Task: estimate the HSE06 result for a boron–potassium defect pair (B_Si–K_i) in quartz (silica) (P3221, No. 154) (ground-state configuration in each charge state) (remark: not checked against measurements).
Answer: relaxation volume of the defect with charge +1, electron chemical potential at the VBM 35.5 Å3 and trace of the relaxation volume tensor for q = +1, E_F at the CBM 52.3 Å3

Q: What does ωB97M-V//ωB97X-D3(BJ) give for the gas-phase silylation Co(Me-amd)2 + Si2H6 → Co(Me-amd)(SiH3) + SiH3N(C(CH3)(NCH3))(CH3) (Me-amd: N,N'-dimethylacetamidinate)?
A: The Eckart tunneling coefficient of the highest-lying transition state at 100 °C is 1, the Eckart tunneling coefficient of the highest-lying transition state at 200 °C is 1, the Eckart tunneling coefficient of the highest-lying transition state at 300 °C is 1 and the Eckart tunneling coefficient of the highest-lying transition state at 400 °C is 1.